Computed values

At the DFT-r2SCAN level, interstitial platinum diffusion in iridium oxide (space group P4₂/mnm) (remark: not checked against measurements; a structure wasn't relaxed in its final electronic state) shows an Em along [001] of 0.37 eV, a barrier to long-range 3D migration of 2.05 eV and a solution energy at the highest saddle point, relative to bulk Pt of 6.71 eV.
According to r2SCAN+rVV10, the reaction O-AlH2(NEtMe2)* + NH3 → O-AlH(NH2)(NEtMe2)* + H2 (co-reactant's ligand exchange; following O-H* + AlH3(NEtMe2) → O-AlH2(NEtMe2)* + H2; the grafted Al is bonded to one O of the surface) on α-cristobalite SiO₂(101) with a single-silanol surface concentration of 4.9 × 10¹⁴ cm⁻² (cell area 1.63 nm²) has a highest occupied orbital energy E_HOMO of the unreacted slab (vacuum level at zero) of -6.57 eV, an energy of the slab's lowest unoccupied state relative to the vacuum level before reaction of -0.93 eV and an outward dipole moment of the cell at the transition state relative to the unreacted surface of 0.26 e Å.
According to r2SCAN+rVV10, a surface Mo atom (bonded to 10 Mo, and to 2 O of the adsorbate; 0.1 Å above the adsorbate-free surface's top heavy atom) beside intact adsorbed SO2 on Mo(110) (clean surface) (surface coverage 0.89 nm⁻²) (remark: at best metastable, as a reacted form is lower) has a shortest Mo–Mo bond length of 2.71 Å, a d_max(Mo–Mo) of 3.25 Å and a d(Mo–O_ads) of 2.28 Å.
According to LAK on r2SCAN geometries, an O atom (bonded to 1 Ga and 2 Zn; 3.05 Å from the defect) at an O vacancy holding one H (charge -1; as H on metal; the missing O was bonded to 1 Ga and 2 Zn; nearest metals Zn at 1.4 Å, Ga at 1.6 Å, Zn at 2.3 Å, Zn at 3.2 Å and Zn at 3.3 Å) in a-GaZnO (Ga:Zn = 1:2) (remark: such values missed their lab check; a learned potential made the glass; metals trap two of the electrons, and in HSE06 such forms are almost never as stable as charge +1) has a ¹⁷O NMR quadrupolar coupling parameter C_Q of 4.41 MHz.
At the HSE06 on r2SCAN geometries level, an O atom (bonded to 1 In, 1 Ga and 1 Zn; 3.02 Å from the defect) at interstitial H (charge +1; as a hydroxyl; nearest metals Ga at 2.4 Å, Ga at 2.6 Å, Ga at 2.6 Å, In at 2.6 Å and In at 2.9 Å) in amorphous 3:2:1 indium-gallium-zinc oxide (remark: such values missed their lab check; a learned potential made the glass) shows a ¹⁷O NMR quadrupolar coupling parameter C_Q of 6.74 MHz.
At the r2SCAN+rVV10//rev-vdW-DF2 level, the reaction of gaseous ScI₃ with 5/2 SiH₃Cl(g) to give solid ScSi, 3/2 SiI₂(g), 5/2 H₂(g) and 5/2 HCl(g) (remark: this method missed its lab check, putting depositions too far uphill) shows an electronic contribution to the reaction energy of 4.59 eV, a free energy change of the reaction at 200 °C, 1 bar of each gas of 2.81 eV, a free energy change of the reaction at 300 °C, 1 bar of each gas of 2.47 eV and a free energy change of the reaction at 400 °C, 1 bar of each gas of 2.13 eV.
At the DFT-r2SCAN level, brittle cleavage along a (0001) sheet of Mn solutes occupying Ru lattice sites in ruthenium (space group P6₃/mmc) (3.95 Mn atoms/nm² (1 per 4 primitive in-plane cells), charge-neutral supercell, cleavage plane between atomic layers 2.13 Å apart, Mn in the crystal prior to cleavage) (remark: r2SCAN probably overstates the clean faces' magnetism) shows a q_Bader(Mn) of 0.68 e, a nearest Mn–Ru separation of 2.646 Å, an atomic magnetic moment of manganese of 3.08 μB and a length increase ΔL perpendicular to the sheet of -0.05 Å.
At the DFT-HSE06 level, the bismuth–sulfur complex (Bi_{Si}–S_{Si}) in silicon-I (charge 0, spin 1/2, about Cs symmetry, nucleus: Si with 4 Si at 2.36 to 2.37 Å, 5.87 Å from the atom with the most spin, mean of 2 alike) (remark: probably depends on the cell's size) shows a ∫(ρ↑ − ρ↓) dV over the atom's Voronoi cell of 0.008 electrons, a PAW-sphere s spin population of the atom of 0.002 electrons and a Np↑ − Np↓ in the atom's PAW sphere of 0.001 electrons.
According to r2SCAN+rVV10//rev-vdW-DF2, oxygen adatom layer on the aluminum-terminated NiAl(100) surface (supercell area of 1.0 nm²) (remark: not checked against measurements; the surface itself rearranges) has an average formation energy per adsorbate at a coverage of 12.1 nm⁻², relative to gas-phase O₂ of -4.54 eV.
At the HSE06 on r2SCAN geometries level, an O atom (bonded to 2 Ga and 2 Zn; 2.74 Å from the defect) at an O vacancy holding two H (charge 0; as two H on metals; the missing O was bonded to 2 Ga and 1 Zn; nearest metals Ga at 1.8 Å, Ga at 2.1 Å, Zn at 2.1 Å, Ga at 3.5 Å and Zn at 3.7 Å) in a-GaZnO (Ga:Zn = 1:1) (remark: such values missed their lab check; a learned potential made the glass) shows a ¹⁷O NMR quadrupolar coupling parameter C_Q of 2.80 MHz.
At the harmonic transition-state theory on r2SCAN+rVV10//rev-vdW-DF2 level, the step Ir(acac)3* → Ir(CH₃C(O)CC(CH₃)O)(acac)2* + H* on the (111) face of iridium precovered by 3.7 CH₃ adsorbates per nm² (1.61 nm² cell, acac: acetylacetonate) (remark: the same calculation in rev-vdW-DF2 missed its lab check on clean surfaces' barriers; may be too fast, as any rise to the separated fragments isn't counted) shows a log10(k1/s⁻¹), forward step, T = 200 °C of 10.1, a log10(k1/s⁻¹), forward step, T = 300 °C of 10.7 and a log10(k1/s⁻¹), forward step, T = 400 °C of 11.2.
At the DFT-HSE06 level, the calcium–hydrogen complex (Ca_{Al}–Hᵢ) in wurtzite aluminum nitride (space group P6₃mc) (charge -1, spin 1/2, about Cs symmetry, nucleus: Ca with 4 N at 2.19 to 2.24 Å and 1 H at 2.27 Å, part of the defect, 2.27 Å from the atom with the most spin) (remark: this charge is never the stable one; the isotropic part lacks core polarization) shows a ⁴³Ca Fermi contact coupling of 3.14 MHz and an anisotropic ⁴³Ca hyperfine constant b (A∥ = a + 2b) of 0.04 MHz.
At the r2SCAN+rVV10 level, a bilayer of GaSe-type Ga2SSe (S-Ga-Ga-Se from the bottom) on GaSe-type Ga2SSe (Se-Ga-Ga-S from the bottom) sliding from AbbA BaaB to AbbA CbbC stacking (stacking sequence read from the bottom up, capital letters denote anions) (remark: not checked against measurements; rough, as the fitted sliding curve is poor; the shear stress is rough) shows a peak interlayer shear stress (out of AbbA BaaB stacking) of 312 MPa.
According to r2SCAN on HSE06 geometries, the calcium–indium complex (Ca_{Ga}–In_{Ga}) in α-gallium nitride (charge +1, spin 1, about Cs symmetry, nucleus: Ga with 4 N at 1.93 to 1.95 Å, 4.67 Å from the atom with the most spin, mean of 2 alike) (remark: the sign means little, as η is near 1) has a ⁶⁹Ga quadrupole coupling constant of 3.66 MHz.
According to LAK on r2SCAN geometries, an O atom (bonded to 1 Ga and 3 Zn; 3.04 Å from the defect) at an O vacancy with one H 2.1 Å away (charge -1; as H on metal; the missing O was bonded to 1 Ga and 2 Zn; the metals nearest to the vacant site are Ga at 1.4 Å, Zn at 1.7 Å, Zn at 1.7 Å, Zn at 2.9 Å and Ga at 3.2 Å) in amorphous Ga-Zn oxide (Ga:Zn = 1:5) (remark: such values missed their lab check; a learned potential made the glass; metals trap two of the electrons, and in HSE06 such forms are almost never as stable as charge +1; the sign means little, as η is near 1) has a ¹⁷O NMR quadrupolar coupling parameter C_Q of 1.29 MHz.
At the RPBE on r2SCAN geometries level, the recoil ejection of AsCl from the surface of initially bare GaAs(110), then modified (added Cl: 1.5 per nm²) (kick along the outward normal to the group AsCl as a whole, which has 3 As-Ga bonds to the surface and whose As lies 1.99 Å below the highest atom, 1.35 nm² cell at 0 K) (remark: not checked against measurements) shows an unrelaxed removal energy of neutral AsCl (all atoms fixed) of 3.61 eV.
According to r2SCAN on HSE06 geometries, N on O's site next to N on O's site in rutile SnO2 (space group P42/mnm) (charge +2, spin 1, about C1 symmetry) has a net spin magnetization summed over all N sites of 1.60 electrons, a net spin magnetization summed over all O sites of 0.26 electrons and a net spin magnetization summed over all Sn sites of 0.14 electrons.
At the DFT-r2SCAN level, interstitial F in amorphous In-Ga oxide (In:Ga = 1:5) (mean over sites) (remark: a learned potential made the glass; not checked against measurements; a lower hop is often missed; one hop doesn't show how mobile it is) shows a minimum hopping barrier Eb of F in charge state -1 of 0.92 eV.
According to r2SCAN+rVV10, the reaction SiH3CH3(g) → SiH2CH3* + H* (dissociative adsorption; SiH2CH3 goes to the C atom and H to the Si atom) at two bonded surface atoms (bare Si and bare C) on 4H-SiC(112̄0) with all other surface sites terminated by H (cell area 1.07 nm²) (remark: its k-points omit Γ, so the gap may be too wide) has a highest occupied orbital energy E_HOMO of the unreacted slab (vacuum level at zero) of -5.05 eV and an energy of the slab's lowest unoccupied state relative to the vacuum level before reaction of -3.04 eV.
According to r2SCAN+rVV10//rev-vdW-DF2, the reaction RuCl2(CO)2* → RuCl(CO)2* + Cl* on Al/Ru-terminated RuAl(110) (remark: the same calculation in rev-vdW-DF2 missed its lab check; the slab's lower magnetic state isn't used) has an intrinsic activation energy of the surface step, from the adsorbed reactant of 0.37 eV.
At the DFT-PBEsol level, AlAs (space group F-43m) (in shear on (001) along [100], other stresses relaxed) (remark: not checked against measurements) shows a shear strain (engineering) at peak stress of 28 %.
According to PBEsol on r2SCAN geometries, an added Co atom in a-Sc₂O₃ (defect charge +2, EF at mid-gap, mean over cells (lowest-energy site in each)) (remark: not checked against measurements; a learned potential made the glass) has an insertion energy relative to bulk Co of 1.66 eV and a solution energy relative to a free cobalt atom of -4.16 eV.
At the HSE06 on r2SCAN geometries level, an H atom (neighbours Ga at 1.62 Å (which has 3 O), Ga at 1.75 Å (4 O); nearest O at 2.53 and 2.58 Å) at an O vacancy with one H 3.6 Å away (charge 0; as H on metal; the missing O was bonded to 2 Ga and 1 Zn; the metals nearest to the vacant site are Ga at 1.6 Å, Ga at 1.8 Å, Zn at 2.1 Å, Ga at 3.2 Å and Ga at 3.3 Å) in amorphous Ga-Zn oxide (Ga:Zn = 2:1) (remark: not checked against measurements; a learned potential made the glass; this form is never the stable one in HSE06) shows a ¹H isotropic hyperfine coupling constant of 1.1 MHz, a principal ¹H hyperfine coupling constant of least magnitude of 0.1 MHz, a second-strongest principal hyperfine coupling to the hydrogen-1 nucleus of 0.5 MHz and a largest-magnitude principal value of the ¹H hyperfine tensor of 2.6 MHz.
According to r2SCAN+rVV10, a gain peak (mostly the antisymmetric N-H stretch of weakly hydrogen-bonded NH2 bonded to Si) in the infrared difference spectrum (after less before, reacting groups only, field normal to the surface, 20 cm-1 line width) of the step N-H* + SiPh(OMe)3 → N-SiPh(OMe)2* + MeOH on β-Si3N4(0001) with 6.0 NH2 and 6.0 NH per nm² (1.5 nm² cell) (remark: such values missed their lab check in r2SCAN+rVV10; the product may have lower forms) has a harmonic frequency of 3586 cm^-1.